Compound & Symmetry & Theory & NV (300 K) [cm⁻³] & Valence-band separation Ev1 − Ev2 within the VBM spin channel [eV] & Energy distance to the opposite-spin VBM [eV] \\
\hline
Y2Cr2O7 & I41/a & r2SCAN+U & 4.1e+20 & 0.00 & 0.79 \\